Relaxed structures from a DFT study of NH2NH adsorbed on Mo(321) precovered with 1.2 PhEt per nm²

They can include metastable forms and reference structures, such as a clean host or a free molecule. Learned potentials proposed many of the starting structures, and made any amorphous part.

A slab (C16H23Mo99N2), relaxed in rev-vdW-DF2 with the first 45 atoms held:
140
Lattice="13.6343 0 0 -5.9991 12.2436 0 0 0 27.5" pbc="T T F"
Mo 0 0 6
Mo 2.363 1.36 6
Mo 4.727 2.721 6
Mo 7.09 4.081 6
Mo 9.453 5.442 6
Mo -1.818 6.802 6
Mo 0.545 8.162 6
Mo 2.909 9.523 6
Mo 5.272 10.883 6
Mo 9.271 0.291 6.841
Mo 11.635 1.652 6.841
Mo 0.364 3.012 6.841
Mo 2.727 4.373 6.841
Mo 5.09 5.733 6.841
Mo 7.453 7.093 6.841
Mo -3.818 8.454 6.841
Mo -1.454 9.814 6.841
Mo 0.909 11.175 6.841
Mo 4.908 0.583 7.683
Mo 7.272 1.943 7.683
Mo 9.635 3.304 7.683
Mo -1.636 4.664 7.683
Mo 0.727 6.025 7.683
Mo 3.09 7.385 7.683
Mo 5.454 8.745 7.683
Mo 7.817 10.106 7.683
Mo -3.454 11.466 7.683
Mo 0.545 0.875 8.525
Mo 2.909 2.235 8.525
Mo 5.272 3.595 8.525
Mo 7.635 4.956 8.525
Mo 9.998 6.316 8.525
Mo -1.272 7.677 8.525
Mo 1.091 9.037 8.525
Mo 3.454 10.397 8.525
Mo 5.817 11.758 8.525
Mo 9.817 1.166 9.366
Mo 12.18 2.526 9.366
Mo 0.909 3.887 9.366
Mo 3.272 5.247 9.366
Mo 5.636 6.608 9.366
Mo 7.999 7.968 9.366
Mo -3.272 9.328 9.366
Mo -0.909 10.689 9.366
Mo 1.454 12.049 9.366
Mo 3.09 0.115 10.212
Mo 5.453 1.478 10.204
Mo 7.819 2.841 10.218
Mo 10.189 4.19 10.215
Mo -1.084 5.555 10.209
Mo 1.276 6.913 10.225
Mo 3.627 8.285 10.215
Mo 5.997 9.635 10.219
Mo -5.271 10.993 10.229
Mo 12.386 0.407 11.043
Mo 1.103 1.768 11.04
Mo -0.698 8.575 11.041
Mo 1.649 9.938 11.042
Mo 3.467 3.133 11.086
Mo 5.845 4.5 11.063
Mo 8.209 5.861 11.068
Mo -3.053 7.226 11.068
Mo 4.006 11.299 11.088
Mo 8 0.712 11.92
Mo 10.369 2.053 11.883
Mo -0.882 3.406 11.877
Mo 1.47 4.785 11.929
Mo 3.841 6.158 11.898
Mo 6.173 7.501 11.859
Mo 8.535 8.848 11.922
Mo -2.718 10.216 11.871
Mo -0.351 11.573 11.866
Mo 3.627 0.981 12.767
Mo 6.015 2.368 12.774
Mo 8.413 3.69 12.795
Mo 10.758 5.048 12.753
Mo -0.522 6.47 12.766
Mo 1.852 7.778 12.763
Mo 4.182 9.151 12.772
Mo 6.553 10.512 12.751
Mo -4.679 11.825 12.761
Mo 8.691 6.661 13.448
Mo 4.537 12.17 13.448
Mo 4.007 3.985 13.482
Mo 6.354 5.364 13.474
Mo -2.596 8.071 13.464
Mo -0.186 9.506 13.53
Mo 12.91 1.326 13.55
Mo 1.625 2.557 13.641
Mo 2.153 10.748 13.638
Mo 6.108 0.318 14.248
Mo -0.41 4.423 14.245
Mo 2.07 5.598 14.243
Mo 4.414 6.985 14.248
Mo 8.604 1.522 14.261
Mo 10.953 2.853 14.324
Mo 6.651 8.361 14.332
Mo -4.476 9.697 14.284
Mo -2.156 10.993 14.319
C 0.494 1.608 15.626
C 1.03 9.735 15.61
H 1.315 8.699 15.825
C -0.412 10.041 15.843
H 0.78 0.577 15.862
C 12.686 1.922 15.854
C 1.553 2.591 15.865
N 7.909 9.071 15.931
C 2.085 10.719 15.858
H 6.608 10.672 16.044
C 1.633 12.112 16.047
C 1.106 3.983 16.062
H 3.163 1.208 16.169
C -1.288 3.316 16.221
H 3.691 9.331 16.191
N 6.613 9.651 16.161
C -0.754 11.426 16.235
H 8.414 0.574 16.415
H 12.139 1.137 16.392
H 1.89 4.685 16.43
H -0.959 9.239 16.351
C 6.283 0.156 16.452
H 3.597 2.885 16.47
C -0.242 4.279 16.453
H 4.115 11.025 16.467
C 2.791 2.142 16.621
C 3.316 10.275 16.627
H 8.202 8.498 16.727
H 11.399 3.494 16.758
H -1.691 11.581 16.795
H 6.046 1.114 16.922
H -0.48 5.24 16.916
H 6.172 9.357 17.038
C 2.521 1.948 18.119
C 3.037 10.106 18.126
H 1.748 1.18 18.281
H 2.264 9.341 18.296
H 3.434 1.629 18.646
H 2.168 2.88 18.586
H 2.683 11.047 18.574
H 3.943 9.794 18.672

A slab (C16H23Mo99N2), relaxed in rev-vdW-DF2 with the first 45 atoms held:
140
Lattice="13.6343 0 0 -5.9991 12.2436 0 0 0 27.5" pbc="T T F"
Mo 0 0 6
Mo 2.363 1.36 6
Mo 4.727 2.721 6
Mo 7.09 4.081 6
Mo 9.453 5.442 6
Mo -1.818 6.802 6
Mo 0.545 8.162 6
Mo 2.909 9.523 6
Mo 5.272 10.883 6
Mo 9.271 0.291 6.841
Mo 11.635 1.652 6.841
Mo 0.364 3.012 6.841
Mo 2.727 4.373 6.841
Mo 5.09 5.733 6.841
Mo 7.453 7.093 6.841
Mo -3.818 8.454 6.841
Mo -1.454 9.814 6.841
Mo 0.909 11.175 6.841
Mo 4.908 0.583 7.683
Mo 7.272 1.943 7.683
Mo 9.635 3.304 7.683
Mo -1.636 4.664 7.683
Mo 0.727 6.025 7.683
Mo 3.09 7.385 7.683
Mo 5.454 8.745 7.683
Mo 7.817 10.106 7.683
Mo -3.454 11.466 7.683
Mo 0.545 0.875 8.525
Mo 2.909 2.235 8.525
Mo 5.272 3.595 8.525
Mo 7.635 4.956 8.525
Mo 9.998 6.316 8.525
Mo -1.272 7.677 8.525
Mo 1.091 9.037 8.525
Mo 3.454 10.397 8.525
Mo 5.817 11.758 8.525
Mo 9.817 1.166 9.366
Mo 12.18 2.526 9.366
Mo 0.909 3.887 9.366
Mo 3.272 5.247 9.366
Mo 5.636 6.608 9.366
Mo 7.999 7.968 9.366
Mo -3.272 9.328 9.366
Mo -0.909 10.689 9.366
Mo 1.454 12.049 9.366
Mo 3.094 0.113 10.222
Mo 5.452 1.482 10.213
Mo 7.821 2.835 10.219
Mo 10.181 4.196 10.23
Mo -1.09 5.558 10.212
Mo 1.272 6.92 10.204
Mo 3.64 8.277 10.22
Mo 6.007 9.63 10.214
Mo -5.266 10.996 10.209
Mo 1.122 1.776 11.037
Mo 3.468 3.137 11.041
Mo 8.203 5.85 11.043
Mo -3.076 7.213 11.04
Mo 4.032 11.288 11.037
Mo 12.391 0.417 11.07
Mo 5.83 4.5 11.091
Mo -0.713 8.578 11.084
Mo 1.667 9.943 11.065
Mo 8.021 0.697 11.883
Mo 10.365 2.048 11.92
Mo -0.904 3.423 11.878
Mo 1.469 4.772 11.87
Mo 3.819 6.15 11.921
Mo 6.191 7.499 11.883
Mo 8.564 8.848 11.88
Mo -2.71 10.226 11.929
Mo -0.339 11.606 11.896
Mo 10.771 5.04 12.747
Mo 3.674 0.977 12.762
Mo 5.999 2.363 12.769
Mo 8.388 3.726 12.773
Mo -0.561 6.426 12.772
Mo 1.828 7.811 12.772
Mo 4.23 9.132 12.789
Mo 6.562 10.502 12.773
Mo -4.697 11.917 12.768
Mo 12.894 1.279 13.454
Mo 1.634 2.705 13.534
Mo 6.36 5.372 13.456
Mo 8.731 6.782 13.543
Mo -0.179 9.429 13.486
Mo 2.161 10.783 13.46
Mo 4.555 12.116 13.527
Mo 3.973 3.937 13.646
Mo -2.552 8 13.632
Mo 6.231 0.192 14.243
Mo 1.918 5.763 14.247
Mo 4.408 6.945 14.242
Mo -4.576 9.884 14.249
Mo -2.112 11.039 14.247
Mo 8.439 1.563 14.26
Mo 10.969 2.824 14.279
Mo -0.346 4.177 14.321
Mo 6.787 8.322 14.347
C 2.839 2.94 15.616
C 9.935 7.042 15.642
N 10.535 0.226 15.818
N 9.966 1.575 15.803
H 3.116 1.904 15.84
C 1.396 3.256 15.844
C 3.901 3.917 15.864
H 10.227 6.01 15.855
C 8.494 7.349 15.858
C -2.675 8.047 15.861
C 3.453 5.314 16.038
C -3.102 9.428 16.1
H 11.48 0.222 16.227
H 5.489 2.511 16.235
C 1.061 4.644 16.233
H -1.702 7.726 16.246
H 5.892 8.691 16.222
C 8.13 8.74 16.24
H 3.925 11.823 16.336
H 0.85 2.459 16.363
C 2.107 5.609 16.448
H 4.24 6.017 16.403
H 7.955 6.543 16.366
H 5.947 4.192 16.474
C -4.458 9.71 16.468
H -2.325 10.128 16.476
C 5.126 3.471 16.644
H 9.759 1.882 16.764
H 0.121 4.815 16.782
H 1.877 6.571 16.914
C 6.781 8.976 16.892
H -4.706 10.661 16.948
H 6.654 10.058 17.057
H 6.584 7.109 18.016
C 4.837 3.337 18.145
C 6.554 8.194 18.191
H 4.047 2.592 18.327
H 4.498 4.293 18.573
H 5.572 8.438 18.623
H 5.737 3.018 18.693
H 7.333 8.443 18.926

A slab (C16H23Mo99N2), relaxed in rev-vdW-DF2 with the first 45 atoms held:
140
Lattice="13.6343 0 0 -5.9991 12.2436 0 0 0 27.5" pbc="T T F"
Mo 0 0 6
Mo 2.363 1.36 6
Mo 4.727 2.721 6
Mo 7.09 4.081 6
Mo 9.453 5.442 6
Mo -1.818 6.802 6
Mo 0.545 8.162 6
Mo 2.909 9.523 6
Mo 5.272 10.883 6
Mo 9.271 0.291 6.841
Mo 11.635 1.652 6.841
Mo 0.364 3.012 6.841
Mo 2.727 4.373 6.841
Mo 5.09 5.733 6.841
Mo 7.453 7.093 6.841
Mo -3.818 8.454 6.841
Mo -1.454 9.814 6.841
Mo 0.909 11.175 6.841
Mo 4.908 0.583 7.683
Mo 7.272 1.943 7.683
Mo 9.635 3.304 7.683
Mo -1.636 4.664 7.683
Mo 0.727 6.025 7.683
Mo 3.09 7.385 7.683
Mo 5.454 8.745 7.683
Mo 7.817 10.106 7.683
Mo -3.454 11.466 7.683
Mo 0.545 0.875 8.525
Mo 2.909 2.235 8.525
Mo 5.272 3.595 8.525
Mo 7.635 4.956 8.525
Mo 9.998 6.316 8.525
Mo -1.272 7.677 8.525
Mo 1.091 9.037 8.525
Mo 3.454 10.397 8.525
Mo 5.817 11.758 8.525
Mo 9.817 1.166 9.366
Mo 12.18 2.526 9.366
Mo 0.909 3.887 9.366
Mo 3.272 5.247 9.366
Mo 5.636 6.608 9.366
Mo 7.999 7.968 9.366
Mo -3.272 9.328 9.366
Mo -0.909 10.689 9.366
Mo 1.454 12.049 9.366
Mo 3.094 0.112 10.222
Mo 5.453 1.481 10.213
Mo 7.82 2.833 10.22
Mo 10.182 4.196 10.231
Mo -1.089 5.559 10.214
Mo 1.273 6.92 10.206
Mo 3.638 8.276 10.219
Mo 6.005 9.63 10.215
Mo -5.267 10.996 10.208
Mo 1.12 1.775 11.036
Mo 3.468 3.138 11.042
Mo 8.201 5.849 11.043
Mo -3.078 7.213 11.04
Mo 4.029 11.289 11.035
Mo 12.389 0.417 11.068
Mo 5.83 4.497 11.091
Mo -0.715 8.577 11.088
Mo 1.667 9.942 11.067
Mo 8.02 0.697 11.885
Mo 10.366 2.05 11.92
Mo -0.903 3.423 11.878
Mo 1.472 4.772 11.868
Mo 3.824 6.153 11.923
Mo 6.188 7.498 11.884
Mo 8.566 8.849 11.876
Mo -2.713 10.227 11.928
Mo -0.339 11.605 11.899
Mo 10.772 5.044 12.75
Mo 3.671 0.978 12.76
Mo 5.999 2.36 12.77
Mo 8.391 3.723 12.773
Mo -0.557 6.426 12.771
Mo 1.831 7.809 12.775
Mo 4.231 9.135 12.796
Mo 6.555 10.508 12.764
Mo -4.702 11.915 12.763
Mo 12.895 1.277 13.452
Mo 1.636 2.703 13.53
Mo 6.358 5.362 13.457
Mo 8.732 6.778 13.541
Mo -0.181 9.427 13.489
Mo 2.158 10.782 13.462
Mo 4.555 12.117 13.524
Mo 3.975 3.94 13.646
Mo -2.56 8.007 13.645
Mo 6.226 0.188 14.244
Mo 1.927 5.755 14.244
Mo -4.606 9.864 14.246
Mo -2.118 11.037 14.24
Mo 8.442 1.562 14.261
Mo 10.968 2.822 14.279
Mo -0.342 4.171 14.318
Mo 4.428 6.963 14.261
Mo 6.771 8.288 14.326
C 2.851 2.922 15.611
C 9.941 7.031 15.619
N 10.54 0.219 15.812
N 9.972 1.568 15.802
H 3.13 1.885 15.827
C 1.409 3.235 15.842
H 10.219 5.996 15.844
C 3.911 3.899 15.863
C 8.5 7.346 15.85
C -2.632 8.011 15.864
C 3.464 5.295 16.04
C -3.076 9.403 16.058
H 11.485 0.211 16.221
H 5.503 2.496 16.22
C 1.073 4.621 16.232
H -1.024 6.626 16.162
C 8.164 8.738 16.227
H 3.932 11.813 16.329
H 0.862 2.437 16.356
C 2.116 5.59 16.445
H 4.248 5.998 16.408
H 7.953 6.552 16.372
H -2.29 10.104 16.424
H 5.956 4.177 16.476
H -0.586 8.303 16.464
C -4.423 9.703 16.451
C 5.137 3.451 16.639
C -1.393 7.56 16.616
H 9.766 1.873 16.764
H 0.138 4.782 16.792
H 7.224 8.909 16.776
H 1.884 6.549 16.918
H -4.653 10.66 16.925
C 4.848 3.301 18.138
C -1.658 7.364 18.115
H 4.058 2.553 18.311
H -2.434 6.599 18.279
H 4.51 4.252 18.577
H -0.745 7.04 18.638
H -2.005 8.297 18.585
H 5.748 2.977 18.682

A slab (C16H23Mo99N2), relaxed in rev-vdW-DF2 with the first 45 atoms held:
140
Lattice="13.6343 0 0 -5.9991 12.2436 0 0 0 27.5" pbc="T T F"
Mo 0 0 6
Mo 2.363 1.36 6
Mo 4.727 2.721 6
Mo 7.09 4.081 6
Mo 9.453 5.442 6
Mo -1.818 6.802 6
Mo 0.545 8.162 6
Mo 2.909 9.523 6
Mo 5.272 10.883 6
Mo 9.271 0.291 6.841
Mo 11.635 1.652 6.841
Mo 0.364 3.012 6.841
Mo 2.727 4.373 6.841
Mo 5.09 5.733 6.841
Mo 7.453 7.093 6.841
Mo -3.818 8.454 6.841
Mo -1.454 9.814 6.841
Mo 0.909 11.175 6.841
Mo 4.908 0.583 7.683
Mo 7.272 1.943 7.683
Mo 9.635 3.304 7.683
Mo -1.636 4.664 7.683
Mo 0.727 6.025 7.683
Mo 3.09 7.385 7.683
Mo 5.454 8.745 7.683
Mo 7.817 10.106 7.683
Mo -3.454 11.466 7.683
Mo 0.545 0.875 8.525
Mo 2.909 2.235 8.525
Mo 5.272 3.595 8.525
Mo 7.635 4.956 8.525
Mo 9.998 6.316 8.525
Mo -1.272 7.677 8.525
Mo 1.091 9.037 8.525
Mo 3.454 10.397 8.525
Mo 5.817 11.758 8.525
Mo 9.817 1.166 9.366
Mo 12.18 2.526 9.366
Mo 0.909 3.887 9.366
Mo 3.272 5.247 9.366
Mo 5.636 6.608 9.366
Mo 7.999 7.968 9.366
Mo -3.272 9.328 9.366
Mo -0.909 10.689 9.366
Mo 1.454 12.049 9.366
Mo 3.096 0.116 10.206
Mo 5.458 1.472 10.223
Mo 7.821 2.837 10.219
Mo 10.18 4.195 10.227
Mo -1.092 5.559 10.225
Mo 1.274 6.92 10.213
Mo 3.637 8.278 10.209
Mo 6 9.639 10.218
Mo -5.267 10.99 10.214
Mo 3.476 3.137 11.034
Mo 5.839 4.497 11.044
Mo -3.074 7.209 11.043
Mo -0.714 8.573 11.042
Mo 4.027 11.293 11.039
Mo 12.378 0.417 11.066
Mo 1.13 1.778 11.061
Mo 8.189 5.857 11.096
Mo 1.651 9.935 11.092
Mo 8.027 0.698 11.889
Mo 10.377 2.063 11.923
Mo -0.895 3.438 11.894
Mo 1.462 4.778 11.878
Mo 3.834 6.131 11.864
Mo 6.185 7.517 11.925
Mo 8.55 8.855 11.886
Mo -2.707 10.209 11.872
Mo -0.354 11.589 11.921
Mo -0.508 6.413 12.748
Mo 3.661 1.029 12.763
Mo 6.035 2.336 12.751
Mo 8.372 3.707 12.791
Mo 10.752 5.088 12.778
Mo 1.809 7.791 12.765
Mo 4.197 9.171 12.778
Mo 6.585 10.506 12.797
Mo -4.705 11.855 12.757
Mo 12.905 1.251 13.457
Mo 1.597 2.618 13.465
Mo 3.992 4.057 13.519
Mo 8.722 6.726 13.463
Mo -2.546 8.139 13.543
Mo 2.183 10.803 13.471
Mo 4.572 12.135 13.535
Mo -0.206 9.369 13.644
Mo 6.331 5.293 13.655
Mo 6.247 0.16 14.249
Mo -0.341 4.228 14.23
Mo 4.29 7.097 14.245
Mo -2.248 11.221 14.244
Mo 8.493 1.582 14.284
Mo 10.958 2.839 14.269
Mo 2.022 5.554 14.306
Mo 6.785 8.316 14.263
Mo -4.515 9.652 14.322
C 5.192 4.227 15.604
C -1.334 8.401 15.624
N 10.587 0.24 15.829
N 10.017 1.586 15.827
H 5.459 3.183 15.801
C 3.758 4.552 15.837
C -2.777 8.712 15.849
C 6.268 5.186 15.861
H -1.054 7.367 15.851
C -0.277 9.385 15.865
C 5.838 6.587 16.035
C -0.726 10.779 16.052
H 11.538 0.234 16.226
H 7.827 3.753 16.199
C 3.434 5.942 16.222
H 1.329 7.999 16.177
C -3.116 10.102 16.226
H 3.197 3.758 16.341
C 4.491 6.898 16.437
H 6.629 7.281 16.402
H -3.323 7.917 16.368
C -2.075 11.07 16.45
H 0.056 11.483 16.421
H 3.988 11.834 16.356
H 8.321 5.422 16.471
H 1.77 9.678 16.455
C 7.487 4.713 16.631
C 0.961 8.939 16.621
H 9.829 1.896 16.792
H 2.505 6.112 16.791
H -4.063 10.277 16.763
H 4.277 7.85 16.93
H -2.313 12.031 16.914
C 7.2 4.551 18.13
C 0.697 8.762 18.122
H 6.395 3.819 18.296
H -0.078 8 18.295
H 6.882 5.505 18.58
H 1.61 8.444 18.649
H 0.35 9.702 18.58
H 8.095 4.205 18.669
